DFT results

With r2SCAN+rVV10, we obtain for InAl2Sb3 (Cc) a ΔHf of -0.23 eV atom⁻¹.
Calculations on YTa2N4 (Pnma) with r²SCAN yield a ΔHf of -1.49 eV atom⁻¹.
With r²SCAN, we obtain for VMo5 (Cmmm) a ΔHf of -0.08 eV atom⁻¹.
With r²SCAN, we obtain for LiGdO2 (Pnma) a ΔHf of -3.07 eV atom⁻¹.